{"compound": "cubic Al1 Co1 Mn2", "space_group": "F4̄3m", "system": "W_Co defect, 1 out of 8", "method": "r2SCAN+rVV10", "remark": "doubtful", "calculated highest occupied to lowest unoccupied eigenvalue gap [eV]": 0.000}
{"compound": "triclinic Mg1 Pb7 Se8", "space_group": "P1̄", "system": "neutral Pb_Se defect (site 3 of 4), 32-atom supercell", "method": "PBEsol", "remark": "doubtful: the moment doesn't fit the electron count, so bands are partly filled on this k-mesh", "calculated highest occupied to lowest unoccupied eigenvalue gap [eV]": 0.000}
{"compound": "rhombohedral As2 B4 P1 Sb1", "space_group": "R3m", "system": "C_B defect (next to 4 As), 1 out of 16", "method": "HSE06", "calculated highest occupied to lowest unoccupied eigenvalue gap [eV]": 0.000}
{"compound": "monoclinic cesium tetrafluoroaurate", "space_group": "C2/m", "method": "TASK", "calculated highest occupied to lowest unoccupied eigenvalue gap [eV]": 3.100}
{"compound": "trigonal ordered HfS₁.₆Se₀.₄", "space_group": "P3m1", "system": "P_S defect (site 6 of 8), 1 out of 24", "method": "r2SCAN+D3(BJ)", "calculated highest occupied to lowest unoccupied eigenvalue gap [eV]": 0.000}
{"compound": "ordered MoSe₁.₆Te₀.₄", "system": "Sc_Mo defect (site 4 of 5) in a sheet, 20% Sc doping", "method": "r2SCAN+rVV10", "remark": "doubtful: the moment doesn't fit the electron count, so bands are partly filled on this k-mesh", "calculated highest occupied to lowest unoccupied eigenvalue gap [eV]": 0.000}
{"compound": "triclinic Rh6 S5 Sb1 Sn6", "space_group": "P1", "system": "dopants close together", "method": "mBEEF", "calculated highest occupied to lowest unoccupied eigenvalue gap [eV]": 0.000}
{"compound": "antiperovskite Ba₃SnO", "space_group": "Pm3̄m", "method": "HSE06", "calculated highest occupied to lowest unoccupied eigenvalue gap [eV]": 0.081}